{"compound": "chromium adatom on rhodium (110)", "method": "GGA-PBEsol", "remark": "the same calculation in r2SCAN+rVV10 missed its lab check on barriers", "hopping diffusion barrier in the easiest direction [eV]": 0.194, "hopping diffusion barrier in the second easiest direction [eV]": 1.251, "barrier for exchange with a surface atom [eV]": 0.529}
{"compound": "iridium adatom on palladium (111)", "method": "GGA-PBEsol", "remark": "the same calculation in r2SCAN+rVV10 missed its lab check on barriers", "hopping diffusion barrier in the easiest direction [eV]": 0.111}